Ti2TaNbC4 (titanium tantalum niobium carbide) (P2/m) by DFT-r2SCAN → ε2 at 0.5 eV excluding the intraband (Drude) term 16, ε2 at 0.75 eV excluding the intraband (Drude) term 8.6, ε2 at 1 eV excluding the intraband (Drude) term 7.0, ε2 at 1.25 eV excluding the intraband (Drude) term 7.0, ε2 at 1.5 eV excluding the intraband (Drude) term 7.6, ε2 at 2 eV excluding the intraband (Drude) term 7.3
Mn2ScO6 (P-31m) by r2SCAN+U → resistivity–mean free path product along the worst axis 33.2 ×10⁻¹⁶ Ω m², transport spin polarization Pt 100 %
PdV2S6 (palladium vanadium sulfide) (C2/m) by r2SCAN+rVV10 → stiffness matrix element C11 48.6 GPa, stiffness matrix element C12 11.5 GPa, stiffness matrix element C13 21.9 GPa, stiffness matrix element C22 182 GPa, stiffness matrix element C23 33.5 GPa, stiffness matrix element C33 175 GPa
Zn2Ti3O8 (zinc titanium oxide) (R-3m) by DFT-r2SCAN → electron density-of-states effective mass 0.90 m0, CB effective density of states at 300 K 2.1e+19 per cm³, E_CB2 − E_CB1 0.09 eV, mh 2.1 m0, valence-band density-of-states effective mass 4.5 m0, Nv at 300 K 2.4e+20 per cm³
Ba6SbPo2I3 (C2/m) by r2SCAN+rVV10 → volume 43.9 Å3/atom
Tl2PbHgCl4 (C2/m) by r2SCAN+rVV10 shifted to the HSE06 gap → calculated onset energy in excess of the band gap Eg 0.86 eV, absorption threshold for vertical transitions at α = 10 μm⁻¹ 3.48 eV, linear absorption coefficient (direct transitions, 589 nm) 0.00 per μm, theoretical maximum power conversion efficiency of a 0.5 μm thick solar cell from direct absorption 2.4 %
CaHBr (Cmcm) by DFT-r2SCAN → non-SOC r2SCAN band gap 4.69 eV
Mg5Zn3 (Cmmm) by DFT-r2SCAN → volume 18.6 Å3/atom
Ba4NaP3O (I4/mcm) by r2SCAN+rVV10 → n(Ba 5p) per atom summed over filled states 5.9, normalized first moment of the occupied Ba 5p projected density of states about the VBM -12.87 eV, n(P 3p) per atom summed over filled states 4.5, normalized first moment of the occupied P 3p projected density of states about the VBM -1.46 eV, n(O 2p) per atom summed over filled states 5.2, normalized first moment of the occupied O 2p projected density of states about the VBM -2.62 eV
NaFeAlH6 (sodium iron aluminum hydride) (P312) by DFT-r2SCAN → energy separation ΔE to the next valence band 0.14 eV
C12H12GdNaO12 (C2221) by r2SCAN+rVV10 → Bader volume averaged over Na sites 8.7 Å3, Bader volume averaged over Gd sites 13.8 Å3, Bader volume averaged over H sites 4.0 Å3, Bader volume averaged over C sites 8.4 Å3, Bader volume averaged over O sites 16.7 Å3
Li2GeSiSe4 (Pmn21) by DFT-r2SCAN → heat of formation -0.79 eV per atom
K3HoBr6 (P21/c) by r2SCAN+rVV10 → average Bader charge of K 0.85 e, average Bader charge of Ho 2.04 e, average Bader charge of Br -0.77 e
CaPd9In2 (P4/mmm) by DFT-r2SCAN → calculated band gap 0.00 eV
B2Cl4 (Pbca) by r2SCAN+rVV10 → electron m* (∥ b) 0.77 m0, electron mass parallel to the a-axis 2.5 m0, electron effective mass along the c axis 4.5 m0
CaYPtSi3 (calcium yttrium platinum silicide) (Imm2) by DFT-r2SCAN → heat of formation -0.89 eV per atom
PbHS (P21/c) by r2SCAN + spin-orbit coupling → r2SCAN+SOC band gap 1.67 eV
Li2Cu2ThSe4 (lithium copper thorium selenide) (C2/m) by DFT-r2SCAN → energy separation ΔE to the next valence band 0.22 eV
C14H12F2N2O3 (P-1) by DFT-HSE06 → calculated direct gap Eg^dir 4.16 eV, calculated fundamental gap including spin–orbit effects 4.15 eV
MgTeF6 (R-3) by DFT-r2SCAN → electron density-of-states effective mass 2.0 m0, CB effective density of states at 300 K 7.1e+19 per cm³, E_CB2 − E_CB1 0.52 eV, mh 6.5 m0, valence-band density-of-states effective mass 18 m0, Nv at 300 K 1.9e+21 per cm³
Ba3Sc2TaO9 (barium scandium tantalum oxide) (P-3m1) by DFT-r2SCAN → stiffness matrix element C11 253 GPa, stiffness matrix element C12 90.8 GPa, stiffness matrix element C13 97.0 GPa, stiffness matrix element C33 260 GPa, stiffness matrix element C44 92.0 GPa, stiffness matrix element C14 -4.7 GPa
double perovskite InBa2SbO6 by DFT-r2SCAN → average Bader charge of Ba 1.59 e, average Bader charge of In 2.03 e, average Bader charge of Sb 3.06 e, average Bader charge of O -1.38 e
Ti8CN4 (R-3m) by DFT-r2SCAN → K0 206 GPa
ZrMn4As2 (zirconium manganese arsenide) (P42/mnm) by DFT-r2SCAN → principal EFG component Vzz at the Zr site -2.02 ×10²¹ V/m², EFG asymmetry parameter η at the Zr site 0.28, Zr quadrupolar coupling constant CQ (absolute value) 8.61 MHz, highest zero-field quadrupole resonance frequency of the Zr nuclei 2.54 MHz, principal EFG component Vzz at the Mn site -4.20 ×10²¹ V/m², EFG asymmetry parameter η at the Mn site 0.23
Pd-Ag-Zn compound PdAgZn2 (P2/m) by DFT-r2SCAN → unscreened plasma frequency 7.22 eV, √⟨v_F²⟩ 10.1 ×10⁵ m/s, figure of merit ρ0λ 10.1 ×10⁻¹⁶ Ω m², lowest plasma frequency ωp 6.46 eV, largest intraband plasma frequency 7.97 eV, best-axis ρλ 8.70 ×10⁻¹⁶ Ω m²
LiCuIn2Te4 (I-4) by DFT-HSE06 → calculated band gap 1.58 eV
Y2AlS (yttrium aluminum sulfide) (Cmcm) by DFT-r2SCAN → average Bader charge of Y 1.57 e, average Bader charge of Al -1.47 e, average Bader charge of S -1.68 e
SrNi4As2 (Cmmm) by DFT-r2SCAN → unscreened plasma frequency 3.68 eV, √⟨v_F²⟩ 3.03 ×10⁵ m/s, figure of merit ρ0λ 12.6 ×10⁻¹⁶ Ω m², lowest plasma frequency ωp 3.38 eV, largest intraband plasma frequency 4.07 eV, best-axis ρλ 9.74 ×10⁻¹⁶ Ω m²
Rb2CmNb2O7 (Cmcm) by DFT-r2SCAN → M_tot 0.00 μB per formula unit
Mn3GeC (I4/mcm) by DFT-r2SCAN → n(Mn 3d) per atom summed over filled states 5.7, centroid of the occupied Mn 3d PDOS (EF = 0) -2.60 eV, n(Ge 4s) per atom summed over filled states 1.5, centroid of the occupied Ge 4s PDOS (EF = 0) -9.59 eV, n(Ge 4p) per atom summed over filled states 3.2, centroid of the occupied Ge 4p PDOS (EF = 0) -3.82 eV
Ru4Ba7O15Cl2 (R-3m) by DFT-r2SCAN → width of the hyperbolic frequency range 0.30 eV, average interband contribution to Im(ε) in the 800–2500 nm range 1.8
Sc-Mg compound ScMg5 (Cmmm) by DFT-r2SCAN → shortest Mg–Mg bond length 3.05 Å, Sc–Mg nearest-neighbor distance 3.11 Å